Simulation summary

Within the RPA on a reaction (on r²SCAN's orbitals), AlFeH<sub>6</sub>K [P312] (reaction: release_H2) is found to have an energy required to liberate one H<sub>2</sub> molecule at the RPA level of 0.11 eV per molecule.
Ba2AlH7 [C2/c] was studied in the RPA on a reaction (on r²SCAN's orbitals), where its energy required to liberate one H<sub>2</sub> molecule at the RPA level equals 0.89 eV per molecule.
Within the RPA on a reaction (on r²SCAN's orbitals), H<sub>8</sub>Zr<sub>5</sub> [I4/m] is found to have an energy required to liberate one H<sub>2</sub> molecule at the RPA level of 1.61 eV per molecule.
Within the RPA on a reaction (on r²SCAN's orbitals), H<sub>4</sub>Li<sub>2</sub>Mg [Pbam] is found to have an energy required to liberate one H<sub>2</sub> molecule at the RPA level of 0.74 eV per molecule.
AlH<sub>5</sub>Rb<sub>2</sub> [Pnma] (reaction: release_H2) was studied in the RPA on a reaction (on r²SCAN's orbitals), where its energy required to liberate one H<sub>2</sub> molecule at the RPA level equals 0.96 eV per molecule.
Ca<sub>2</sub>H<sub>4</sub>Ru [Cmcm] was studied in the RPA on a reaction (on r²SCAN's orbitals), where its energy required to liberate one H<sub>2</sub> molecule at the RPA level equals 1.59 eV per molecule.
H<sub>2</sub>Ti<sub>3</sub> [Immm] was studied in the RPA on a reaction (on r²SCAN's orbitals), where its energy required to liberate one H<sub>2</sub> molecule at the RPA level equals 1.17 eV per molecule.
Within the RPA on a reaction (on r²SCAN's orbitals), H<sub>6</sub>MgSr<sub>2</sub> [P-3m1] is found to have an energy required to liberate one H<sub>2</sub> molecule at the RPA level of 0.87 eV per molecule.